Simulation summary

At the r2SCAN+rVV10 level, the band of the Hf-O stretch of OH bonded to Hf (the 3rd highest in wavenumber of 3 such; 2 modes per cell) at the reacting site before the step Hf-O-H* + HfCl4 → Hf-O-HfCl3* + HCl (earlier: HfCl4 binds at O-H and loses Cl as HCl, then H2O replaces the grafted group's Cl with OH, releasing HCl (three times)) on α-cristobalite SiO2(101) with 4.9 single silanols per nm² (1.6 nm² cell) shows a mean length of the stretching bonds of 2.013 Å, a Cartesian force constant between the bond's two atoms (along the bond) of 15.4 eV/Å² and a share of the named motion in the band of 62 %.
According to r2SCAN+rVV10//rev-vdW-DF2, BH adsorbed on Rh(111) (remark: the same calculation in rev-vdW-DF2 missed its lab check; the slab's lower magnetic state isn't used) has a formation energy (against BH3(g) and H2(g)) of -2.10 eV.
According to r2SCAN ΔSCF on r2SCAN+rVV10 geometries, a surface Co atom (bonded to H and 9 Co, and to S of the adsorbate; 0.1 Å above the adsorbate-free surface's top heavy atom) beside reacted BuSH (split into C4H9S (on Co) and H (on Co)) on uncovered (0001) face of cobalt (1.19 nm⁻² coverage) (remark: its lab check passed, but had no case like this; other products may be lower; about the mean of a spin-split line) has a core-level Co 2p3/2 binding-energy shift (relative to the substrate's own line) of -0.12 eV, an initial-state part of the Co 2p3/2 shift (relative to the substrate's own line) of -0.17 eV and a final-state (screening) part of the Co 2p3/2 shift (relative to the substrate's own line) of 0.05 eV.
At the B2GP-PLYP-D3(BJ)//ωB97X-D3(BJ) level, the gas-phase dissociative ionization e⁻ + SnMe3(SiMe3) → SnMe3 + SiMe3⁺ + 2 e⁻ (remark: not checked against measurements) shows a thermochemical threshold energy at 0 K of 9.14 eV.
According to vdW-DF2, ZnMe2 adsorbed on bare RuAl(110) (intact molecule, surface coverage 1.00 nm^-2) (remark: at best metastable, as a reacted form is lower in r2SCAN+rVV10) has a shortest bond from adsorbate Zn to surface Ru of 2.66 Å.
At the rev-vdW-DF2//r2SCAN+rVV10 level, the reaction Ru(dmbd)(CO)3 → Ru(dmbd)(CO)2* + CO (Ru(dmbd)(CO)3 = tricarbonyl(2,3-dimethylbutadiene)ruthenium) on a-Ta2O5 slab with 4.7 surface OH per nm² (A = 1.27 nm² per cell) (remark: not checked against measurements; one patch of a glass that a learned potential made; other bonds change too; the slab has a lower form) shows a reaction energy (from the separated reactants to the adsorbed products) of 0.25 eV, a reaction energy (from the separated reactants to the separated products) of 0.47 eV and a desorption energy of the gaseous product of 0.22 eV.
At the binary-encounter-Bethe (BEB) theory on Hartree-Fock orbitals with an ωB97M-V threshold level, gaseous NEt3 (name: triethylamine) (remark: not checked against measurements) shows a total electron-impact ionization cross section at 50 eV of 17.2 Å², a total electron-impact ionization cross section at 70 eV of 18.5 Å², a total electron-impact ionization cross section at 100 eV of 18.1 Å², a total electron-impact ionization cross section at 200 eV of 14.4 Å², a total electron-impact ionization cross section at 500 eV of 8.43 Å² and a total electron-impact ionization cross section at 1000 eV of 5.11 Å².
According to optB88-vdW//rev-vdW-DF2, W(OH) on W(110) (remark: the same calculation in rev-vdW-DF2 missed its lab check) has a formation energy (against W(s), H2O(g) and H2(g)) of -0.27 eV.
According to r2SCAN, Cd at the Al position (Cd_{Al}) in aluminum nitride (ground-state structure at each charge state q) (remark: not checked against measurements) has a relaxation volume (charge 0) of 9.8 Å³, a slope of the formation energy with tensile biaxial strain in the (001) plane (charge 0) of -249 meV/% and a slope of the formation energy with tensile strain under uniaxial stress along [100] (charge 0) of -89 meV/%.
At the optB88-vdW//r2SCAN+rVV10 level, the reaction N-H* + Hf(NMe2)4 → N-Hf(NMe2)3* + HNMe2 (Hf(NMe2)4 = tetrakis(dimethylamido)hafnium) on amorphous Si3N4 film surface with NH2 and NH site densities of 4.3 and 4.3 nm⁻², respectively (A = 1.16 nm² per cell) (remark: r2SCAN+rVV10 missed its lab check on barriers; crowded by its periodic images; its edge-sharing tetrahedra may be unusually reactive; one patch of a glass that a learned potential made; the slab has a lower form) shows a transition-state energy (relative to the separated reactants) of -0.94 eV.
According to rev-vdW-DF2, the Al/Co-terminated CoAl(110) slab with adsorbed Al(iPr-amd)I2 (iPr-amd: N,N'-diisopropylacetamidinate) (remark: an adsorbate has partly split) has a zero-point energy change on adsorption of 0 eV, a net Bader charge on the adsorbate of 0.23 e, a work function change on adsorption (one adsorbate per 1.6 nm²) of -1.22 eV and a highest harmonic wavenumber of the adsorbate of 3091 cm-1.
According to LAK on r2SCAN geometries, an O atom (bonded to 2 In and 1 Ga at 1.85 to 2.14 Å) in amorphous indium gallium oxide with an atomic In:Ga ratio of 3:1 (quenched structure 2, no defects) (remark: such values missed their lab check; a learned potential made the glass) has a quadrupole coupling C_Q of ¹⁷O of 3.46 MHz.
At the rev-vdW-DF2 level, the IrAl(110) slab with one Sn atom substituted at the Ir site 4.4 Å below its Al/Ir-terminated surface (remark: this method missed its lab check on pure metals) shows a substitution energy (Sn taken from solid α-Sn, Ir returned to solid Ir) of 3.97 eV.
According to LAK on r2SCAN geometries, an O atom (neighbours In at 2.05 Å (which has 3 O), In at 2.05 Å (5 O), In at 2.14 Å (5 O); 2.2 Å from the defect) at an O vacancy (charge +1; the missing O was bonded to 3 In and 1 Zn; nearest metals In at 1.6 Å, In at 2.0 Å, In at 2.8 Å, Zn at 2.8 Å and Zn at 3.3 Å) in low-density amorphous structure of InGaZnO4 at 5.24 grams per cubic centimetre (remark: a learned potential made the glass; this form is never the stable one in HSE06) has a net s spin on the atom (in its PAW sphere) of 0.004 electrons and a net p spin on the atom (in its PAW sphere) of 0.060 electrons.
At the r2SCAN level, a Zn atom (bonded to 4 O; 3.47 Å from the defect) at an O vacancy holding one H (charge +1; as H on metal; the missing O was bonded to 2 In and 2 Zn; nearest metals In at 1.9 Å, Zn at 2.5 Å, In at 2.6 Å, Zn at 3.0 Å and Zn at 3.4 Å) in amorphous In-Ga-Zn-O (In:Ga:Zn = 1:1:2) (remark: such values missed their lab check; a learned potential made the glass) shows a quadrupole coupling C_Q of ⁶⁷Zn of 28.2 MHz and a field-gradient asymmetry η of 0.65.
At the optB88-vdW//rev-vdW-DF2 level, Ta3N5 [Cmcm] (remark: not checked against measurements) shows a harmonic free energy of formation at 200 °C (from solid Ta and N2 gas at 1 bar) of -0.958 eV/atom, a harmonic free energy of formation at 300 °C (from solid Ta and N2 gas at 1 bar) of -0.901 eV/atom and a harmonic free energy of formation at 400 °C (from solid Ta and N2 gas at 1 bar) of -0.845 eV/atom.
At the r2SCAN+rVV10 level, rutile TiO2 with 2 Ti replaced by Al and 1 oxygen vacancy in a supercell of 8 formula units (most energetically favorable configuration examined, (001) film with +2% biaxial misfit strain, symmetry Cm) (remark: not checked against measurements) shows a calculated band gap of 2.6 eV.
At the r2SCAN+rVV10 level, Gd-substituted wurtzite AlN (8.33% cation-site substitution) ((0001)-oriented film at -3% biaxial strain, single Al44Gd4N48 special quasirandom structure) (remark: not checked against measurements) shows a static permittivity perpendicular to c (at fixed strain) of 8.25 and a static permittivity along c (at fixed strain) of 9.73.
According to HSE06+D3(BJ), a dangling bond on twofold Al-coordinated O with H added near the interface between amorphous Al2O3 and a MoS2 monolayer (distance from interface 2 into the amorphous Al2O3: 0.9 Å) (remark: one site in one model) has a net spin moment (charge state 0) of 0.00 μB.
At the r2SCAN level, HfO2 in the tetragonal P42/nmc structure with Cd replacing 3.12% of the cations, charge-balanced by vacancies on 1.56% of the O sites (unstressed, disorder represented by a single Hf31CdO63 quasirandom cell) (remark: the same calculation in r2SCAN+rVV10 missed its lab check; the tetragonal cell has distorted in this method) shows an energy relative to the polar Pca21 phase of 60.6 meV per formula unit.
At the r2SCAN+rVV10 level, polar orthorhombic (space group No. 29, Pca2_1) HfO2 containing Mo on 12.5% of cation sites and compensating cation-site vacancies on 6.25% of cation sites (stress-free, one Hf26Mo4O64 SQS, monodomain, 1 = long axis, 3 = polarization direction with fluorite as the nonpolar reference) (remark: not checked against measurements; functionals disagree widely) shows a piezoelectric constant d33,f of a clamped film (along c) of -5.92 pm/V.
According to ωB97M-V/C-PCM//B3LYP-D4, the aqueous cleavage of the Y-O bond of Y(OH)2(H2O)-OY(OH)2(H2O) (a cluster model of Y2O3) by OH⁻ (3 further explicit waters, etchant at 1 mol/L, hydrolysis) (remark: this method missed its lab check; includes the metal's uptake of water; the metal may hold too few waters; forms with a further bridge, which can be much lower, were left out) has a Gibbs energy of the reactant complex relative to the separated reactants (25 °C) of -133.9 kJ/mol, a Gibbs energy of the transition state relative to the separated reactants (Y-O breaks, 25 °C) of -84.0 kJ/mol and a Gibbs energy of the product complex relative to the separated reactants (25 °C) of -86.8 kJ/mol.
According to optB88-vdW//rev-vdW-DF2, Mo(C2H5)F adsorbed on Mo(110) (remark: the same calculation in rev-vdW-DF2 missed its lab check) has a formation energy (against Mo(s), CH4(g), HF(g) and H2(g)) of -0.07 eV.
At the PBEsol level, Mg-substituted wurtzite ZnO (50% cation-site substitution) ((0001) film, biaxial strain ε = +2%, one Zn24Mg24O48 quasirandom cell, no domain walls) (remark: not checked against measurements) shows an elastic constant C11 of 188 GPa, an elastic constant C12 of 103 GPa, an elastic constant C13 of 99 GPa, an elastic constant C33 of 123 GPa and an elastic constant C44 of 50 GPa.
According to r2SCAN+rVV10, wurtzite AlN with Hf on 6.25% of the cation sites and compensating vacancies on 2.08% of the cation sites ((0001) film at +3% biaxial strain, one quasi-random Al44Hf3N48 cell) has an effective coordination number of Al of 4.0, a mean bond length of Al of 1.918 Å, an effective coordination number of Hf of 4.2, a mean bond length of Hf of 2.071 Å, an effective coordination number of N of 3.9 and a mean bond length of N of 1.925 Å.
At the LDA on r2SCAN+rVV10 geometries level, an MFM capacitor at 0 V (ferroelectric: tetragonal P4mm PbTiO3 (001), both electrodes: Rh (001)) (17 cation planes thick, ending in PbO, fcc Rh strained to fit the film, abrupt single-domain model) (remark: the same calculation in HSE06 missed its lab check) shows an electron barrier (interface that the polarization points away from) of 0.81 eV, an electron barrier (interface that the polarization points toward) of 0.57 eV, a hole barrier (interface that the polarization points away from) of 0.84 eV and a hole barrier (interface that the polarization points toward) of 1.07 eV.
According to r2SCAN, an H atom (neighbours In at 1.89 Å (which has 5 O), In at 2.16 Å (5 O); nearest O at 2.76 and 2.83 Å; H at 1.79 Å) at an O vacancy holding two H (charge +2; as one H on metal and a hydroxyl; the missing O was bonded to 3 In and 1 Zn; nearest metals In at 2.0 Å, In at 2.5 Å, In at 2.6 Å, Zn at 2.6 Å and In at 3.6 Å) in amorphous In-Ga-Zn-O (In:Ga:Zn = 5:1:3) (remark: such values missed their lab check, which had only other elements; a learned potential made the glass) has a quadrupole coupling C_Q of ²H of 0.044 MHz and a field-gradient asymmetry η of 0.19.
At the r2SCAN + SOC level, orthorhombic InNi2La [Pmma] (crystal structure from r2SCAN, cell edges b, a, c in order of increasing length) shows a ballistic conductance per area (across the (001) plane) of 0.363 ×10¹⁵ S/m², a ballistic conductance per area (across the (100) plane) of 0.437 ×10¹⁵ S/m², a ballistic conductance per area (across the (010) plane) of 0.438 ×10¹⁵ S/m², a ballistic conductance per area (across the (110) plane) of 0.442 ×10¹⁵ S/m², a ballistic conductance per area (across the (101) plane) of 0.398 ×10¹⁵ S/m² and a ballistic conductance per area (across the (011) plane) of 0.444 ×10¹⁵ S/m².
At the r2SCAN level, an ordered alloy with C on 1 of 8 In sites in InP [F-43m] (neutral In7CP8 cell of symmetry F-43m, in shear on (111) along [11-2], other stresses relaxed) shows a strain energy (at 1.4% shear strain) of 0.3 meV/atom, a strain energy (at 3.5% shear strain) of 2.0 meV/atom, a strain energy (at 7% shear strain) of 7.7 meV/atom, a strain energy (at 10.5% shear strain) of 16.4 meV/atom, a strain energy (at 14% shear strain) of 27.8 meV/atom and a strain energy (at 17.5% shear strain) of 41.2 meV/atom.
According to HSE06 + transition-state theory with r2SCAN prefactors, vacant O site in amorphous In–Ga–Zn oxide (In:Ga:Zn = 2:3:1) (174-atom supercell, sample 6) (remark: a learned potential made the glass; not checked against measurements; a lower path may be missing) has a log10 of the defect's diffusivity in cm²/s (at 100 °C, Fermi level at the conduction band minimum, with trapping at charge 0) of -24.8, a log10 of the defect's diffusivity in cm²/s (at 200 °C, Fermi level at the conduction band minimum, with trapping at charge 0) of -19.9, a log10 of the defect's diffusivity in cm²/s (at 300 °C, Fermi level at the conduction band minimum, with trapping at charge 0) of -16.7 and a log10 of the defect's diffusivity in cm²/s (at 400 °C, Fermi level at the conduction band minimum, with trapping at charge 0) of -14.4.
According to LDA on r2SCAN geometries, glide on (0001) with slip vector 1/3[2-1-10] in hexagonal zinc oxide [P6_3mc] (shuffle set) (remark: not checked against measurements) has a unstable stacking fault energy (relaxed only along the normal) of 1139 mJ/m².
At the HSE06 level, interstitial carbon near the interfaces of SiO2 on the polar basal faces of 4H-SiC (3.3 Å into the amorphous SiO2 from interface 1, the Si face, (0001), of 4H-SiC against SiO2, bonded to 1 O + 1 Si at charge +2, bonded to 1 O + 2 Si at charge -2) (remark: one site in one model; includes a wider rearrangement of the stack; this method missed its lab check) shows a transition level above valence band of 4H-SiC (+2/+1) of 0.30 eV, a transition level below conduction band of 4H-SiC (+2/+1) of 2.84 eV, a transition level above valence band of amorphous SiO2 (+2/+1) of 2.60 eV, a transition level below conduction band of amorphous SiO2 (+2/+1) of 4.87 eV, a transition level above valence band of 4H-SiC (+1/0) of 0.53 eV and a transition level below conduction band of 4H-SiC (+1/0) of 2.61 eV.